First-principles data

| crystal | symmetry | case | method | remark | isotropic ¹⁷⁷Hf hyperfine coupling a [MHz] | axial ¹⁷⁷Hf hyperfine coupling b (A∥ = a + 2b) [MHz] |
|---|---|---|---|---|---|---|
| polar orthorhombic HfO2 | Pca21 | Sc-Al pair (Sc_Hf–Al_Hf), charge -1, spin 1/2, about C1 symmetry, nucleus: Hf with 7 O at 2.03 to 2.29 Å, 2.29 Å from the atom with the most spin | DD-PBE0 on HSE06 geometries | this charge is never the stable one; the electron may be partly the host's own; the isotropic part lacks core polarization | -8.94 | -0.23 |